[PBEsol] ordered ZnSe0.25S0.75 (space group P-43m), carriers: holes, per-atom: 0.1: superconducting critical temperature Tc at a hole concentration of 0.1 per atom = 0.0 K, anisotropic Tc at a doping of 0.1 holes per atom = 0.0 K, electron-phonon coupling strength at a hole concentration of 0.1 per atom = 0.20, logarithmic average phonon frequency ω_log at 0.1 holes per atom = 14.0 meV